DFT results

Formula, Symmetry, Case, Method, Remark, Principal ⁹¹Zr hyperfine value (smallest in size) [MHz], Principal ⁹¹Zr hyperfine value (middle in size) [MHz], Principal ⁹¹Zr hyperfine value (largest in size) [MHz]
monoclinic hafnia, P21/c, "Zr–La defect pair (Zr(Hf)–La(Hf)), charge 0, spin 1/2, about C1 symmetry, nucleus: Zr with 7 O at 1.97 to 2.27 Å, part of the defect, 3.89 Å from the atom with the most spin", HSE06 hybrid DFT, the isotropic part is numerically unsure by about 3 MHz; the isotropic part lacks core polarization, -0.02, 0.19, 0.26
ordered Hf0.5Zr0.5O2, Pc, "vacancy–Sr defect pair (V(O)–Sr(Hf)), polar orthorhombic phase, Hf and Zr in alternate (001) planes, charge -1, spin 1/2, on the O site with 2 Hf and 1 Zr at a mean 2.11 Å, about C1 symmetry, nucleus: Zr with 6 O at 2.03 to 2.24 Å, with the most spin", HSE06 hybrid DFT, the isotropic part is numerically unsure by about 3 MHz; the isotropic part lacks core polarization, -88.6, -94.9, -136
2H-aluminum nitride, -, "Zr–O defect pair (Zr(Al)–O(N)), charge -1, spin 1/2, about Cs symmetry, nucleus: Zr with 1 O at 2.11 Å and 4 N at 2.11 to 2.80 Å, part of the defect and with the most spin", HSE06 hybrid DFT, "hardly checked against measurements for such a metal; much of the isotropic part may be the PAW potential's error; the isotropic part is numerically unsure by about 3 MHz; the orbital term is left out, and may be large; the isotropic part lacks core polarization", 9.40, 17.2, 59.6
monoclinic zirconium dioxide, P21/c, "Ta–Ca defect pair (Ta(Zr)–Ca(Zr)), charge -2, spin 1/2, about C1 symmetry, nucleus: Zr with 7 O at 1.98 to 2.34 Å, 3.9 Å from the atom with the most spin", HSE06 hybrid DFT, hardly checked against measurements for such a metal; the isotropic part is numerically unsure by about 3 MHz; the isotropic part lacks core polarization, 4.14, 5.84, 8.59
α-quartz silicon dioxide, P3221, "F–Zr defect pair (F(i)–Zr(Si)), charge 0, spin 1/2, about C1 symmetry, nucleus: Zr with 4 O at 1.91 to 2.16 Å and 1 F at 2.07 Å, part of the defect, 2.16 Å from the atom with the most spin", HSE06 hybrid DFT, the isotropic part is numerically unsure by about 3 MHz; the isotropic part lacks core polarization, 12.9, 16.0, 16.8